Calculated properties

formula & symmetry & theory & overall weight of one spin axis in the CB-edge spin texture with the r2SCAN meta-GGA [%] & valley splitting Δv of the valence band edge at the r²SCAN level [meV] \\
\hline
ordered LiTa0.5Nb0.5O3 & R3, No. 146 & r2SCAN with spin-orbit coupling & 100 & 26 \\